DFT results

Within RPBE//rev-vdW-DF2, CCCC(CF₃)O(ads) → CCCC(CF₂)O(ads) + F(ads) on Al/Cu-terminated θ-CuAl₂(101) (remark: the surface itself rearranges) is found to have an activation barrier from the adsorbed reactant of 0.60 eV.

the reaction CH3OH* → CH2OH* + H* on Ir(111) precovered with 2.9 PF3 per nm² (1.03 nm² cell) was studied in rev-vdW-DF2 (remark: this method missed its lab check on clean surfaces' barriers), where its activation barrier from the adsorbed reactant equals 0.76 eV, its reverse activation barrier from the separately adsorbed products equals 0.94 eV and its energy of the transition state less that on the clean surface, both relative to the gas equals -0.02 eV.

the reaction Ru(dmbd)(CO)3* → Ru(CO)3* + dmbd* on Ru(0001) precovered with 3.8 NH per nm² (1.59 nm² cell, dmbd: 2,3-dimethylbutadiene) was studied in optB88-vdW//rev-vdW-DF2 (remark: the same calculation in rev-vdW-DF2 missed its lab check on clean surfaces' barriers; a ligand is bound by another atom than usual; a lower path may have been missed; only an estimate, as no saddle converged), where its activation barrier from the adsorbed reactant equals 1.77 eV.

Within optB88-vdW//rev-vdW-DF2, the dissociation of adsorbed PF₃ into adsorbed PF₂ and F on Rh(100) (remark: the same calculation in rev-vdW-DF2 missed its lab check) is found to have an activation barrier from the adsorbed reactant of 0.93 eV and an energy of the transition state relative to the gas-phase reactant of -0.92 eV.